Simulation summary

Fe3 Mo1 Pt4 [Pmma] by r2SCAN + SOC → magnetic anisotropy energy density 1.24 MJ/m³, MCA energy 0.29 meV per magnetic atom, magnetocrystalline anisotropy field μ₀H_A 3.2 T, magnetic hardness parameter κ 1.29, upper limit of the energy product 187 kJ/m³
Mn2 Pt1 Ta1 [P4/mmm] by r2SCAN + SOC → magnetic anisotropy energy density -1.20 MJ/m³, MCA energy -0.22 meV per magnetic atom